Relaxed structures from a DFT study of interstitial B at the Si core of the basal 90° Shockley partial in SiC (P63mc)

They can include metastable forms and reference structures, such as a clean host or a free molecule. Learned potentials proposed many of the starting structures, and made any amorphous part.

The defect in the dipole's cell (BC448Si448, charge -3), relaxed in r2SCAN:
897
Lattice="19.5304 -20.1947 -1.4829 17.7455 20.1947 1.5496 0 0 12.3107" pbc="T T T"
C 7.016 -2.981 -0.083
Si 5.338 -2.255 -0.097
C 19.109 -17.97 -0.001
Si 20.9 -17.346 -0.014
C 20.986 -15.451 0.004
C 15.692 -15.427 0.019
Si 17.46 -14.805 0.015
Si 22.775 -14.826 0.004
C 17.502 -12.908 0.025
C 22.817 -12.921 0.024
Si 15.736 -12.282 0.03
Si 21.043 -12.283 0.025
Si 26.389 -12.313 0.044
C 10.43 -10.42 0.03
C 15.739 -10.398 0.039
C 21.057 -10.388 0.037
C 26.402 -10.4 0.047
Si 13.964 -9.785 0.04
Si 19.277 -9.756 0.04
Si 24.624 -9.741 0.041
C 8.651 -7.954 0.005
C 24.623 -7.828 0.047
Si 10.424 -7.363 0.038
Si 21.032 -7.22 0.05
Si 26.41 -7.168 0.048
C 26.398 -5.255 0.05
Si 6.939 -4.856 -0.032
Si 22.757 -4.671 0.049
Si 28.197 -4.57 0.046
C 22.638 -2.782 0.041
C 33.761 -2.819 0.033
C 28.191 -2.604 0.039
Si 31.987 -2.152 0.041
Si 26.223 -2.044 0.042
C 13.945 -7.903 0.052
C 19.258 -7.86 0.051
C 29.987 -7.848 0.063
Si 15.701 -7.261 0.056
C 10.416 -5.512 0.06
C 15.649 -5.376 0.073
C 20.979 -5.33 0.057
C 31.833 -5.331 0.052
Si 12.143 -4.823 0.079
Si 17.399 -4.725 0.07
C 12.085 -2.937 0.122
C 17.276 -2.834 0.083
Si 15.482 -2.219 0.103
Si 20.804 -2.173 0.061
C 15.239 -0.335 0.128
C 20.527 -0.296 0.072
C 25.716 -0.229 0.086
Si 18.743 0.326 0.086
Si 10.322 -2.411 0.151
Si 13.42 0.276 0.183
C 9.895 -0.578 0.447
C 8.309 -0.561 1.101
Si 7.893 -2.395 1.442
C 2.938 -0.318 1.432
Si 4.76 0.292 1.377
C 4.939 2.183 1.439
Si 6.776 2.767 1.442
Si 18.243 -17.336 1.542
C 23.658 -15.471 1.538
Si 20.109 -14.812 1.547
Si 7.771 -7.355 1.538
C 7.784 -5.497 1.522
C 4.444 -2.876 1.455
Si 2.72 -2.214 1.465
Si 36.687 0.331 1.543
C 6.819 4.674 1.495
Si 10.435 10.431 1.547
C 15.806 12.307 1.538
C 21.103 12.286 1.536
Si 17.588 12.932 1.534
Si 22.875 12.885 1.536
Si 12.251 12.969 1.54
C 17.653 14.823 1.519
C 22.914 14.763 1.515
Si 14.111 15.483 1.526
Si 19.441 15.452 1.51
C 19.565 17.349 1.484
Si 17.819 17.995 1.495
C 18.332 -15.442 1.551
Si 14.826 -14.787 1.56
C 14.859 -12.897 1.567
C 20.154 -12.912 1.561
C 25.489 -12.946 1.575
Si 13.089 -12.283 1.569
Si 18.384 -12.283 1.565
Si 23.714 -12.291 1.567
C 13.09 -10.41 1.576
C 18.393 -10.393 1.577
C 23.729 -10.387 1.577
Si 11.314 -9.815 1.572
Si 16.616 -9.766 1.58
Si 21.946 -9.748 1.578
Si 27.295 -9.742 1.587
C 11.305 -7.949 1.578
C 16.593 -7.875 1.593
C 21.934 -7.847 1.587
C 27.304 -7.819 1.588
Si 13.058 -7.303 1.592
Si 18.359 -7.239 1.593
Si 23.715 -7.197 1.586
Si 29.089 -7.166 1.592
C 13.023 -5.427 1.614
C 18.301 -5.353 1.605
C 23.673 -5.304 1.591
C 29.106 -5.239 1.59
Si 9.547 -4.922 1.6
Si 14.757 -4.754 1.617
Si 20.064 -4.705 1.599
Si 30.935 -4.657 1.585
Si 25.457 -4.628 1.588
C 14.651 -2.861 1.642
C 19.936 -2.816 1.604
C 31.018 -2.766 1.577
C 25.349 -2.742 1.586
Si 18.129 -2.197 1.619
Si 34.681 -2.186 1.566
Si 23.488 -2.133 1.592
Si 29.216 -2.023 1.577
C 17.892 -0.314 1.629
C 23.143 -0.268 1.6
C 34.896 -0.294 1.558
C 29.65 -0.189 1.569
Si 21.377 0.343 1.607
Si 31.405 0.374 1.568
Si 26.629 0.502 1.622
C 10.503 2.082 1.643
C 15.92 2.202 1.629
C 21.221 2.24 1.598
C 31.594 2.27 1.572
C 26.411 2.388 1.59
Si 12.297 2.767 1.636
Si 17.685 2.84 1.611
Si 22.972 2.881 1.59
Si 33.355 2.873 1.565
Si 28.156 2.991 1.58
C 12.231 4.669 1.595
C 17.601 4.73 1.59
C 22.905 4.773 1.582
C 28.172 4.861 1.576
Si 8.625 5.286 1.558
Si 14.016 5.33 1.59
Si 19.37 5.369 1.583
Si 24.657 5.43 1.58
Si 29.94 5.434 1.574
C 8.636 7.215 1.552
C 13.99 7.236 1.571
C 19.332 7.264 1.57
C 24.635 7.307 1.574
C 29.954 7.314 1.579
Si 12.204 7.861 1.565
Si 17.556 7.881 1.568
Si 22.866 7.897 1.57
Si 28.177 7.908 1.577
C 12.211 9.769 1.551
C 17.55 9.772 1.554
C 22.856 9.772 1.558
Si 15.778 10.407 1.551
Si 21.09 10.398 1.552
Si 26.399 10.373 1.565
C 9.56 -3.091 1.662
Si 12.869 -2.263 1.67
C 12.569 -0.38 1.75
Si 16.091 0.308 1.655
Si 10.702 0.182 1.885
Si 7.492 0.205 2.75
C 5.623 -0.361 2.885
Si 6.939 -4.856 3.046
C 7.016 -2.982 2.994
Si 5.338 -2.255 2.981
Si 2.076 0.321 2.982
C 7.683 2.103 2.97
C 2.244 2.213 3.002
Si 4.054 2.826 2.988
Si 5.929 5.333 3.036
Si 22.075 15.421 3.046
C 16.912 17.361 3.04
C 19.109 -17.97 3.077
Si 20.9 -17.346 3.064
C 20.986 -15.451 3.082
C 15.692 -15.427 3.096
Si 17.459 -14.805 3.092
Si 22.775 -14.826 3.081
C 17.502 -12.908 3.103
C 22.817 -12.92 3.101
Si 15.735 -12.282 3.107
Si 21.043 -12.284 3.103
Si 26.389 -12.311 3.121
C 10.43 -10.42 3.108
C 15.74 -10.398 3.117
C 21.056 -10.389 3.115
C 26.402 -10.397 3.123
Si 13.964 -9.785 3.117
Si 19.276 -9.757 3.118
Si 24.623 -9.739 3.119
C 8.651 -7.954 3.083
C 13.945 -7.903 3.129
C 19.256 -7.861 3.129
C 24.622 -7.826 3.125
C 29.981 -7.831 3.13
Si 10.424 -7.363 3.116
Si 15.701 -7.261 3.134
Si 21.03 -7.222 3.128
Si 26.408 -7.164 3.126
C 10.416 -5.512 3.137
C 20.974 -5.334 3.137
C 26.393 -5.252 3.128
C 31.827 -5.325 3.123
Si 17.4 -4.725 3.148
Si 22.748 -4.678 3.133
Si 28.19 -4.553 3.125
C 22.617 -2.791 3.136
C 33.753 -2.816 3.106
C 28.178 -2.589 3.121
Si 20.795 -2.176 3.145
Si 31.975 -2.146 3.112
Si 26.205 -2.039 3.128
C 20.529 -0.297 3.147
C 32.257 -0.266 3.107
C 25.729 -0.222 3.13
Si 34.037 0.343 3.099
Si 23.993 0.369 3.134
Si 28.744 0.513 3.113
C 18.583 2.22 3.149
C 34.214 2.237 3.1
C 23.837 2.269 3.128
C 29.001 2.389 3.115
Si 9.54 2.69 3.135
Si 20.341 2.856 3.137
Si 30.751 2.921 3.11
Si 25.559 2.953 3.122
C 9.525 4.623 3.114
C 14.926 4.71 3.134
C 20.26 4.746 3.123
C 25.533 4.833 3.117
C 30.811 4.809 3.112
Si 11.317 5.295 3.126
Si 16.702 5.355 3.126
Si 22.022 5.385 3.118
Si 27.295 5.45 3.115
C 11.309 7.216 3.106
C 16.666 7.253 3.109
C 21.988 7.276 3.108
C 27.291 7.323 3.116
Si 9.53 7.864 3.092
Si 14.883 7.872 3.107
Si 20.217 7.886 3.106
Si 25.518 7.907 3.111
C 9.538 9.781 3.083
C 14.884 9.769 3.092
C 20.207 9.772 3.093
C 25.512 9.774 3.104
Si 13.108 10.414 3.088
Si 18.439 10.405 3.09
Si 23.741 10.385 3.095
C 13.137 12.32 3.079
C 18.462 12.3 3.074
C 23.743 12.261 3.079
Si 14.926 12.943 3.075
Si 20.238 12.919 3.071
C 14.99 14.836 3.065
C 20.296 14.808 3.052
Si 16.786 15.465 3.056
C 15.649 -5.376 3.151
Si 12.143 -4.824 3.156
C 12.085 -2.937 3.2
C 17.278 -2.834 3.161
Si 10.322 -2.411 3.229
Si 15.483 -2.219 3.181
C 15.239 -0.335 3.205
Si 18.744 0.325 3.161
C 13.233 2.168 3.186
Si 15.008 2.817 3.164
Si 13.419 0.276 3.26
C 9.895 -0.578 3.525
C 8.309 -0.561 4.179
C 4.444 -2.876 4.532
Si 7.893 -2.395 4.52
Si 2.72 -2.214 4.542
C 2.938 -0.318 4.51
Si 4.76 0.292 4.454
C 4.939 2.183 4.517
Si 6.776 2.767 4.519
Si 18.241 -17.336 4.62
C 23.658 -15.472 4.616
C 18.331 -15.442 4.629
Si 14.828 -14.785 4.637
Si 20.108 -14.812 4.624
C 14.86 -12.896 4.644
C 20.154 -12.912 4.639
Si 13.09 -12.282 4.647
Si 18.383 -12.284 4.643
Si 23.714 -12.291 4.644
Si 11.314 -9.816 4.65
Si 7.771 -7.355 4.616
C 7.784 -5.497 4.599
Si 34.681 -2.187 4.64
C 34.896 -0.294 4.635
Si 36.687 0.331 4.62
Si 31.405 0.374 4.648
Si 26.63 0.502 4.638
C 31.594 2.27 4.646
Si 33.355 2.873 4.64
C 6.819 4.674 4.573
Si 8.624 5.286 4.636
C 8.635 7.215 4.629
C 13.989 7.237 4.648
C 19.332 7.264 4.646
C 24.635 7.307 4.648
Si 12.203 7.863 4.642
Si 17.556 7.881 4.645
Si 22.866 7.897 4.644
C 12.208 9.772 4.627
C 17.551 9.772 4.631
C 22.856 9.772 4.634
Si 10.432 10.439 4.62
Si 15.778 10.407 4.628
Si 21.09 10.398 4.629
Si 26.4 10.373 4.644
C 15.807 12.306 4.615
C 21.103 12.286 4.613
Si 17.589 12.932 4.611
Si 22.875 12.885 4.614
Si 12.249 12.974 4.613
C 17.655 14.823 4.596
C 22.914 14.763 4.593
Si 14.107 15.485 4.6
Si 19.441 15.452 4.588
C 19.566 17.349 4.561
Si 17.82 17.995 4.572
C 18.018 19.891 4.559
C 25.489 -12.946 4.652
C 13.091 -10.41 4.653
C 18.392 -10.393 4.655
C 23.729 -10.387 4.655
Si 16.616 -9.767 4.658
Si 21.946 -9.748 4.656
Si 27.295 -9.743 4.664
C 11.306 -7.949 4.656
C 16.593 -7.875 4.671
C 21.934 -7.847 4.665
C 27.304 -7.82 4.665
Si 13.058 -7.304 4.669
Si 18.359 -7.239 4.671
Si 23.715 -7.197 4.666
Si 29.089 -7.166 4.666
C 13.023 -5.427 4.691
C 18.301 -5.353 4.684
C 23.673 -5.304 4.672
C 29.106 -5.239 4.661
Si 9.547 -4.922 4.678
Si 14.757 -4.754 4.695
Si 20.064 -4.705 4.68
Si 30.935 -4.657 4.659
Si 25.457 -4.628 4.669
C 9.56 -3.091 4.74
C 14.651 -2.861 4.72
C 19.936 -2.816 4.689
C 31.018 -2.767 4.652
C 25.349 -2.743 4.673
Si 12.869 -2.263 4.747
Si 18.129 -2.197 4.7
Si 23.488 -2.133 4.678
Si 29.216 -2.023 4.66
C 17.892 -0.314 4.705
C 23.143 -0.268 4.671
C 29.65 -0.189 4.655
Si 16.091 0.308 4.732
Si 21.376 0.343 4.681
C 10.503 2.082 4.721
C 15.92 2.202 4.705
C 21.221 2.24 4.675
C 26.411 2.388 4.655
Si 12.297 2.767 4.714
Si 17.685 2.839 4.686
Si 22.972 2.881 4.667
Si 28.155 2.991 4.652
C 12.231 4.669 4.673
C 17.601 4.73 4.666
C 22.905 4.773 4.656
C 28.172 4.861 4.654
Si 14.015 5.331 4.668
Si 19.37 5.369 4.659
Si 24.657 5.43 4.653
Si 29.94 5.434 4.653
C 29.954 7.314 4.657
Si 28.177 7.908 4.656
C 12.569 -0.38 4.828
Si 10.702 0.182 4.963
Si 7.492 0.205 5.828
C 5.623 -0.361 5.963
C 7.683 2.103 6.047
Si 20.9 -17.346 6.142
Si 6.939 -4.856 6.124
C 7.016 -2.982 6.072
Si 5.338 -2.255 6.059
Si 2.076 0.32 6.06
C 2.244 2.213 6.08
Si 4.054 2.826 6.066
Si 5.929 5.333 6.113
Si 20.238 12.918 6.149
C 14.99 14.836 6.138
C 20.296 14.808 6.13
Si 22.075 15.421 6.124
Si 16.786 15.465 6.132
C 16.912 17.361 6.115
C 19.108 -17.971 6.154
C 20.986 -15.451 6.159
C 15.691 -15.429 6.174
Si 17.459 -14.806 6.171
Si 22.775 -14.826 6.159
C 17.502 -12.909 6.181
C 22.817 -12.921 6.179
Si 15.735 -12.283 6.185
Si 21.043 -12.284 6.18
Si 26.389 -12.313 6.197
C 10.43 -10.421 6.186
C 15.739 -10.399 6.195
C 21.057 -10.388 6.193
C 26.402 -10.4 6.2
Si 13.964 -9.785 6.195
Si 19.277 -9.757 6.196
Si 24.624 -9.741 6.197
C 8.651 -7.955 6.16
C 13.945 -7.903 6.207
C 19.258 -7.86 6.207
C 24.623 -7.828 6.203
C 29.987 -7.848 6.197
Si 10.424 -7.364 6.193
Si 15.701 -7.261 6.212
Si 21.033 -7.22 6.207
Si 26.41 -7.168 6.205
C 10.416 -5.512 6.215
C 15.649 -5.376 6.229
C 20.979 -5.33 6.217
C 26.397 -5.256 6.206
C 31.833 -5.331 6.193
Si 12.143 -4.824 6.234
Si 17.399 -4.725 6.226
Si 22.757 -4.671 6.217
Si 28.196 -4.57 6.204
C 17.276 -2.834 6.239
C 22.638 -2.782 6.231
C 33.761 -2.819 6.18
C 28.191 -2.604 6.203
Si 20.804 -2.173 6.228
Si 31.987 -2.152 6.183
Si 26.223 -2.044 6.214
C 20.527 -0.296 6.221
C 32.263 -0.269 6.185
C 25.714 -0.23 6.172
Si 18.743 0.326 6.237
Si 34.04 0.342 6.177
Si 23.973 0.379 6.208
Si 28.759 0.521 6.193
C 18.578 2.221 6.224
C 34.21 2.236 6.179
C 23.835 2.281 6.21
C 29.016 2.396 6.184
Si 9.54 2.69 6.213
Si 15.009 2.817 6.242
Si 20.334 2.858 6.21
Si 30.758 2.927 6.182
Si 25.557 2.978 6.179
C 9.525 4.623 6.192
C 14.927 4.71 6.211
C 20.259 4.748 6.198
C 25.531 4.846 6.189
C 30.815 4.814 6.19
Si 11.317 5.295 6.203
Si 16.703 5.354 6.203
Si 22.021 5.394 6.19
Si 27.297 5.451 6.194
C 11.309 7.216 6.183
C 16.667 7.253 6.186
C 21.987 7.281 6.182
C 27.293 7.323 6.194
Si 9.53 7.864 6.168
Si 14.884 7.872 6.185
Si 20.216 7.888 6.182
Si 25.518 7.902 6.19
C 9.538 9.781 6.156
C 14.884 9.769 6.169
C 20.206 9.773 6.171
C 25.512 9.771 6.182
Si 13.108 10.414 6.164
Si 18.439 10.405 6.167
Si 23.741 10.383 6.173
C 13.137 12.32 6.151
C 18.462 12.3 6.152
C 23.743 12.259 6.157
Si 14.926 12.943 6.15
C 12.085 -2.937 6.277
Si 10.322 -2.411 6.307
Si 15.482 -2.219 6.259
C 15.24 -0.334 6.283
Si 13.42 0.276 6.338
C 13.234 2.168 6.264
C 9.895 -0.578 6.602
C 8.309 -0.561 7.256
Si 4.76 0.292 7.532
C 4.444 -2.876 7.61
Si 7.893 -2.395 7.597
Si 2.719 -2.214 7.62
C 2.938 -0.318 7.587
Si 26.56 0.585 7.596
C 4.939 2.183 7.595
Si 6.776 2.767 7.597
C 19.565 17.349 7.639
Si 17.819 17.995 7.649
C 18.018 19.891 7.637
Si 18.241 -17.337 7.697
C 23.658 -15.472 7.693
C 18.331 -15.442 7.706
Si 14.824 -14.791 7.715
Si 20.108 -14.813 7.702
C 14.858 -12.9 7.723
C 20.154 -12.912 7.717
C 25.489 -12.947 7.73
Si 13.09 -12.281 7.725
Si 18.383 -12.284 7.721
Si 23.714 -12.291 7.722
C 13.091 -10.409 7.731
C 18.393 -10.393 7.733
C 23.729 -10.388 7.732
Si 11.314 -9.816 7.727
Si 16.616 -9.767 7.736
Si 21.948 -9.747 7.733
Si 27.295 -9.748 7.741
C 11.306 -7.949 7.733
C 16.594 -7.875 7.748
C 21.937 -7.844 7.743
C 27.307 -7.831 7.74
Si 7.771 -7.356 7.693
Si 13.058 -7.304 7.747
Si 18.359 -7.239 7.749
Si 23.721 -7.195 7.744
Si 29.098 -7.195 7.732
C 7.784 -5.497 7.677
C 29.13 -5.296 7.717
Si 30.946 -4.674 7.732
C 31.047 -2.782 7.719
Si 34.681 -2.187 7.718
Si 29.252 -2.078 7.738
C 34.898 -0.295 7.712
C 29.649 -0.213 7.73
Si 36.688 0.331 7.698
Si 31.409 0.367 7.719
C 21.206 2.245 7.746
C 31.586 2.266 7.725
C 26.437 2.441 7.695
Si 22.946 2.911 7.738
Si 33.351 2.871 7.72
Si 28.17 3.007 7.716
C 6.819 4.674 7.65
C 17.603 4.73 7.744
C 22.898 4.792 7.725
C 28.182 4.869 7.733
Si 8.625 5.286 7.713
Si 14.016 5.33 7.746
Si 19.372 5.369 7.737
Si 24.662 5.417 7.74
Si 29.944 5.439 7.73
C 8.636 7.215 7.707
C 13.99 7.236 7.726
C 19.333 7.264 7.724
C 24.638 7.3 7.73
C 29.957 7.317 7.735
Si 12.204 7.861 7.72
Si 17.557 7.881 7.723
Si 22.869 7.892 7.723
Si 28.177 7.906 7.735
C 12.211 9.769 7.704
C 17.551 9.772 7.709
C 22.857 9.769 7.713
Si 10.435 10.431 7.692
Si 15.778 10.407 7.706
Si 21.091 10.397 7.707
Si 26.399 10.372 7.721
C 15.806 12.306 7.692
C 21.103 12.285 7.691
Si 17.588 12.932 7.689
Si 22.875 12.885 7.691
Si 12.251 12.969 7.687
C 17.653 14.823 7.673
C 22.914 14.763 7.67
Si 14.11 15.483 7.675
Si 19.441 15.452 7.665
C 13.023 -5.428 7.769
C 18.301 -5.352 7.761
C 23.686 -5.3 7.752
Si 9.546 -4.922 7.755
Si 14.757 -4.754 7.772
Si 20.065 -4.703 7.757
Si 25.478 -4.625 7.754
C 9.56 -3.091 7.817
C 14.651 -2.861 7.798
C 19.934 -2.813 7.765
C 25.409 -2.726 7.778
Si 12.869 -2.263 7.825
Si 18.128 -2.196 7.776
Si 23.525 -2.111 7.779
C 17.893 -0.313 7.783
C 23.134 -0.253 7.751
Si 16.092 0.309 7.81
Si 21.369 0.349 7.754
C 10.504 2.082 7.798
C 15.921 2.203 7.783
Si 12.297 2.767 7.791
Si 17.686 2.84 7.764
C 12.232 4.669 7.75
C 12.569 -0.38 7.905
Si 10.702 0.182 8.04
Si 7.492 0.205 8.906
C 5.623 -0.361 9.041
C 7.016 -2.982 9.15
Si 5.338 -2.255 9.136
Si 2.076 0.32 9.138
C 7.683 2.103 9.125
Si 4.054 2.826 9.143
C 19.108 -17.971 9.232
Si 20.9 -17.346 9.219
C 20.986 -15.451 9.237
Si 17.459 -14.806 9.248
Si 22.775 -14.826 9.236
C 8.651 -7.955 9.238
Si 6.939 -4.856 9.201
C 2.244 2.213 9.157
Si 5.929 5.333 9.191
Si 9.531 7.863 9.246
C 9.541 9.78 9.234
C 14.884 9.769 9.247
C 20.206 9.772 9.248
Si 13.107 10.412 9.242
Si 18.439 10.405 9.245
C 13.135 12.319 9.23
C 18.461 12.3 9.23
C 23.742 12.259 9.235
Si 14.924 12.943 9.229
Si 20.237 12.918 9.227
C 14.988 14.835 9.217
C 20.296 14.807 9.208
Si 22.075 15.421 9.201
Si 16.785 15.465 9.21
C 16.911 17.36 9.194
C 15.691 -15.429 9.252
C 17.502 -12.909 9.258
C 22.817 -12.921 9.257
Si 15.735 -12.283 9.262
Si 21.043 -12.283 9.258
Si 26.39 -12.314 9.276
C 10.43 -10.421 9.263
C 15.739 -10.399 9.272
C 21.057 -10.388 9.27
C 26.403 -10.401 9.278
Si 13.964 -9.785 9.273
Si 19.277 -9.756 9.273
Si 24.624 -9.743 9.274
C 13.946 -7.903 9.285
C 19.258 -7.86 9.285
C 24.625 -7.832 9.28
C 29.984 -7.845 9.285
Si 10.424 -7.364 9.271
Si 15.701 -7.26 9.289
Si 21.033 -7.219 9.284
Si 26.414 -7.179 9.282
C 10.416 -5.512 9.293
C 15.649 -5.376 9.307
C 20.98 -5.33 9.292
C 26.422 -5.275 9.283
C 31.831 -5.333 9.278
Si 12.143 -4.824 9.312
Si 17.399 -4.724 9.303
Si 22.757 -4.671 9.288
Si 28.27 -4.667 9.28
C 17.275 -2.833 9.316
C 22.628 -2.784 9.291
C 28.362 -2.817 9.276
C 33.761 -2.819 9.262
Si 15.482 -2.219 9.336
Si 20.802 -2.17 9.3
Si 26.512 -2.192 9.282
Si 31.985 -2.156 9.267
C 20.53 -0.291 9.302
B 27.031 -0.349 9.283
C 32.261 -0.271 9.262
Si 18.744 0.327 9.317
C 25.622 0.29 9.284
Si 34.04 0.34 9.254
Si 23.915 0.465 9.289
Si 28.837 0.467 9.27
C 13.234 2.169 9.341
C 18.579 2.222 9.305
C 34.21 2.235 9.256
C 23.757 2.344 9.284
C 28.98 2.356 9.27
Si 9.541 2.691 9.29
Si 15.009 2.817 9.319
Si 20.336 2.859 9.292
Si 25.548 2.864 9.278
Si 30.744 2.913 9.265
C 9.525 4.623 9.27
C 14.927 4.709 9.289
C 20.26 4.749 9.278
C 25.534 4.799 9.272
C 30.807 4.802 9.268
Si 11.317 5.294 9.281
Si 16.704 5.354 9.281
Si 22.022 5.39 9.273
Si 27.287 5.441 9.271
C 11.31 7.215 9.26
C 16.668 7.253 9.264
C 21.988 7.279 9.264
C 27.29 7.318 9.271
Si 14.884 7.871 9.262
Si 20.217 7.886 9.261
Si 25.518 7.903 9.266
C 25.512 9.772 9.26
Si 23.741 10.382 9.25
C 12.085 -2.937 9.355
Si 10.322 -2.411 9.384
C 15.24 -0.334 9.361
Si 13.42 0.276 9.415
C 9.895 -0.578 9.68
C 8.309 -0.561 10.334
Si 4.76 0.292 10.61
C 4.444 -2.876 10.688
Si 7.893 -2.395 10.675
Si 2.719 -2.214 10.698
C 2.938 -0.318 10.665
C 4.939 2.183 10.672
Si 6.776 2.767 10.674
C 6.819 4.674 10.728
C 22.913 14.763 10.748
Si 19.44 15.452 10.743
C 19.565 17.349 10.717
Si 17.819 17.995 10.728
C 18.019 19.89 10.715
Si 18.241 -17.336 10.774
C 23.658 -15.472 10.771
C 18.331 -15.442 10.784
Si 14.828 -14.785 10.793
Si 20.109 -14.812 10.779
C 14.86 -12.896 10.8
C 20.154 -12.912 10.794
C 25.49 -12.947 10.808
Si 13.09 -12.282 10.803
Si 18.383 -12.284 10.798
Si 23.714 -12.291 10.8
C 13.091 -10.41 10.809
C 18.393 -10.393 10.81
C 23.729 -10.388 10.811
Si 11.314 -9.816 10.804
Si 16.616 -9.767 10.813
Si 21.948 -9.747 10.811
Si 27.295 -9.748 10.821
C 11.306 -7.949 10.811
C 16.594 -7.875 10.826
C 21.937 -7.844 10.82
C 27.307 -7.831 10.824
Si 7.771 -7.355 10.771
Si 13.058 -7.304 10.825
Si 18.359 -7.239 10.826
Si 23.721 -7.195 10.819
Si 29.098 -7.194 10.836
C 7.784 -5.497 10.754
C 13.023 -5.427 10.846
C 18.301 -5.352 10.838
C 23.686 -5.3 10.822
C 29.13 -5.295 10.845
Si 9.547 -4.922 10.833
Si 14.757 -4.754 10.85
Si 20.065 -4.703 10.832
Si 30.947 -4.674 10.823
Si 25.478 -4.625 10.814
C 19.934 -2.813 10.838
C 31.047 -2.782 10.822
C 25.409 -2.726 10.791
Si 34.681 -2.187 10.799
Si 23.525 -2.111 10.801
Si 29.252 -2.077 10.809
C 23.135 -0.253 10.831
C 34.898 -0.295 10.79
C 29.652 -0.212 10.807
Si 21.37 0.349 10.844
Si 36.688 0.331 10.776
Si 31.41 0.367 10.808
C 21.207 2.245 10.838
C 31.587 2.266 10.803
Si 17.686 2.84 10.844
Si 22.946 2.912 10.829
Si 33.351 2.871 10.796
Si 28.17 3.008 10.826
C 12.232 4.669 10.828
C 17.603 4.73 10.823
C 22.898 4.792 10.824
C 28.182 4.869 10.807
Si 8.625 5.286 10.791
Si 14.016 5.33 10.823
Si 19.372 5.369 10.816
Si 24.662 5.417 10.804
Si 29.944 5.44 10.807
C 8.637 7.215 10.785
C 13.99 7.236 10.804
C 19.333 7.264 10.803
C 24.638 7.3 10.803
C 29.957 7.317 10.811
Si 12.204 7.861 10.798
Si 17.557 7.881 10.801
Si 22.868 7.892 10.802
Si 28.177 7.906 10.809
C 12.211 9.769 10.783
C 17.55 9.772 10.787
C 22.857 9.769 10.791
Si 10.435 10.431 10.775
Si 15.778 10.407 10.784
Si 21.091 10.397 10.785
Si 26.399 10.372 10.798
C 15.805 12.307 10.77
C 21.103 12.285 10.769
Si 17.587 12.932 10.766
Si 22.875 12.885 10.769
Si 12.249 12.967 10.769
C 17.653 14.823 10.751
Si 14.11 15.482 10.756
C 9.56 -3.091 10.895
C 14.651 -2.861 10.875
Si 12.869 -2.263 10.902
Si 18.128 -2.196 10.853
C 17.893 -0.313 10.862
Si 16.092 0.309 10.888
C 10.504 2.082 10.876
C 15.921 2.203 10.861
C 26.438 2.44 10.86
Si 12.297 2.767 10.869
C 12.569 -0.38 10.983
Si 26.566 0.583 10.972
Si 10.702 0.182 11.118
Si 7.492 0.205 11.983
C 5.623 -0.361 12.118
Si 2.076 0.32 12.215
C 7.683 2.103 12.203
C 2.244 2.213 12.235
Si 4.055 2.826 12.221
C 32.264 -0.269 12.34
Si 34.04 0.342 12.331
Si 28.762 0.522 12.343
C 34.211 2.236 12.333
Si 30.759 2.927 12.348
C 9.525 4.623 12.347
C 30.816 4.814 12.345
Si 5.929 5.333 12.269
Si 27.297 5.451 12.348
C 11.31 7.215 12.338
C 16.667 7.253 12.342
C 21.987 7.282 12.345
C 27.293 7.323 12.348
Si 9.531 7.864 12.325
Si 14.884 7.871 12.34
Si 20.216 7.888 12.34
Si 25.518 7.902 12.342
C 9.541 9.78 12.315
C 14.884 9.769 12.325
C 20.206 9.773 12.326
C 25.512 9.771 12.337
Si 13.107 10.413 12.321
Si 18.439 10.405 12.323
Si 23.741 10.383 12.328
C 13.135 12.319 12.311
C 18.461 12.301 12.308
C 23.743 12.259 12.312
Si 14.924 12.943 12.308
Si 20.237 12.918 12.304
C 14.988 14.835 12.297
C 20.295 14.808 12.285
Si 22.075 15.421 12.279
Si 16.785 15.465 12.289
C 16.911 17.36 12.272
Si 23.975 0.379 12.37
C 13.234 2.168 12.419
C 18.579 2.221 12.385
C 23.836 2.281 12.357
C 29.017 2.397 12.356
Si 9.541 2.691 12.368
Si 15.009 2.817 12.398
Si 20.334 2.858 12.374
Si 25.558 2.978 12.376
C 14.927 4.709 12.367
C 20.259 4.749 12.359
C 25.531 4.845 12.355
Si 11.317 5.295 12.358
Si 16.703 5.354 12.359
Si 22.021 5.395 12.357
C 18.018 19.891 13.793
